crystal	symmetry	system	theory	remark	result
BaSrHfS<sub>4</sub>	Cmmm, No. 65	under biaxial strain of +1% in the (001) plane	PBEsol	-	total energy per atom referenced to zero strain 1.688 meV atom⁻¹; average in-plane normal stress (+ tensile, − compressive) 1.030 GPa
SnCd<sub>3</sub>SeTe<sub>3</sub>	Amm2, No. 38	[100]–[010] shear strain: +3%	r2SCAN	-	total energy per atom referenced to zero strain 0.983 meV atom⁻¹; shear stress τ 0.316 GPa
NaCaIrH6	P4/nmm	-0.8% biaxial strain in the (001) plane	PBEsol	-	total energy per atom referenced to zero strain 0.434 meV atom⁻¹; average in-plane normal stress (+ tensile, − compressive) -0.777 GPa
BaBiSe<sub>2</sub>F	P4/nmm, No. 129	uniaxial [110] strain of +0.5%	PBEsol	-	total energy per atom referenced to zero strain 0.162 meV atom⁻¹; uniaxial stress σ (positive in tension) 0.429 GPa
Ag2Cu2AlInGa2Se4Te4	No. 5	+2% biaxial strain parallel to (100), zero out-of-plane strain	r2SCAN	-	total energy per atom referenced to zero strain 7.610 meV atom⁻¹; average in-plane normal stress (+ tensile, − compressive) 2.231 GPa
Rb<sub>2</sub>VBr<sub>5</sub>	I4mm, No. 107	uniaxial [001] strain of -0.8%	SevenNet-l3i5 (machine-learned potential)	-	total energy per atom referenced to zero strain 0.063 meV atom⁻¹; uniaxial stress σ (positive in tension) -0.067 GPa
BaLaZnNbO6	P1	-1% uniaxial strain along [001]	PBEsol	-	total energy per atom referenced to zero strain 0.753 meV atom⁻¹; uniaxial stress σ (positive in tension) -1.769 GPa
Ni2GeS4	Fd-3m	-3% biaxial strain in the (001) plane	PET-OMat-S (machine-learned potential)	-	total energy per atom referenced to zero strain 3.696 meV atom⁻¹; average in-plane normal stress (+ tensile, − compressive) -0.826 GPa
Ti2WAl2	C2/m	-2.4% biaxial strain in the (001) plane	PET-OMat-S (machine-learned potential)	-	total energy per atom referenced to zero strain 16.88 meV atom⁻¹; average in-plane normal stress (+ tensile, − compressive) -7.257 GPa
VS<sub>2</sub>H	R3m, No. 160	uniaxial [1-100] strain of +1%	CHGNet 0.3.0+D3(BJ) (machine-learned potential)	doubtful: it relaxed to a cell whose proportions differ from the given one's by over 8%	total energy per atom referenced to zero strain 0.333 meV atom⁻¹; uniaxial stress σ (positive in tension) 1.157 GPa
cubic cesium lead chloride	Pm-3m, No. 221	uniaxial [110] strain of +3%	PET-OMAD-S (machine-learned potential)	-	total energy per atom referenced to zero strain 1.525 meV atom⁻¹; uniaxial stress σ (positive in tension) 0.448 GPa
Cd<sub>3</sub>Zn<sub>3</sub>S<sub>2</sub>Se<sub>4</sub>	Pm, No. 6	under biaxial strain of -0.8% in the (001) plane	PET-MAD-S 1.6 (machine-learned potential)	-	total energy per atom referenced to zero strain 0.992 meV atom⁻¹; average in-plane normal stress (+ tensile, − compressive) -0.815 GPa
In<sub>5</sub>GaP<sub>6</sub>	P3m1, No. 156	+2% biaxial (0001) strain at constant perpendicular cell length	r2SCAN	-	total energy per atom referenced to zero strain 9.582 meV atom⁻¹; average in-plane normal stress (+ tensile, − compressive) 3.057 GPa
dicobalt boride	I4/mcm, No. 140	under biaxial strain of +2.4% in the (001) plane	LDA	-	total energy per atom referenced to zero strain 15.32 meV atom⁻¹; average in-plane normal stress (+ tensile, − compressive) 11.44 GPa
RhC<sub>6</sub>N<sub>6</sub>H<sub>3</sub>	P-31m, No. 162	under biaxial strain of -1.2% in the (0001) plane	rVV10	-	total energy per atom referenced to zero strain 0.180 meV atom⁻¹; average in-plane normal stress (+ tensile, − compressive) -0.185 GPa
BaCo2Si	P63/mmc	-2.4% biaxial strain in the (0001) plane	PET-OMat-S (machine-learned potential)	-	total energy per atom referenced to zero strain 15.47 meV atom⁻¹; average in-plane normal stress (+ tensile, − compressive) -5.122 GPa